Calculations on hexagonal InNiNd [P-62m, No. 189] with r²SCAN yield an avg. Im ε_inter for λ from 800 to 2500 nm of 30.